With PET-OMAD-S (machine-learned potential), we obtain for a neutral missing Zr atom (VZr) in ZrHfS$_{2}$Te$_{2}$ (No. 6) (24-atom supercell, referenced to the pure elements) (remark: doubtful: it includes the strain energy of another functional's geometry) an energy of formation of 5.12 eV.

Experiment gives Ni (Fm-3m) a = 3.524 Å (cubic) and a density of 8.91 g/cm³ (300 K, bulk). With GGA-PBEsol, we obtain for γ-Ni an a-axis lattice constant of 3.461 Å, a volumetric mass density of 9.401 g/cm3, an average nearest-neighbor distance of 2.448 Å and a shortest nearest-neighbor distance of 2.448 Å.